formula & system & method & remark & result \\
\hline
clean GaN(10-10) surface & ordered monolayer of the phosphonic acid C11H26NO3P (R-PO(OH)2 → RPO3H* + H*, R = 11-aminoundecyl, H* on a surface anion), molecular coverage 4.06 nm⁻², 2 per periodic cell & rev-vdW-DF2 & protons moved, so the layer isn't quite the equation's product & total number of gauche linkages in the tails 0 per cell; average number of bonds to the surface 1.5 per molecule; average adsorbate–substrate bond length d(O–Ga) 1.86 Å \\
clean rutile SnO2 (110) surface & ordered monolayer of the amine C12H27N (R-NH2 → RNH2*, R = dodecyl), molecular coverage 2.33 nm⁻², 1 per periodic cell & rev-vdW-DF2 & sensitive to the slab's thickness & total number of gauche linkages in the tails 0 per cell; average number of bonds to the surface 1 per molecule; molecule–substrate bond length d(N–Sn) 2.25 Å \\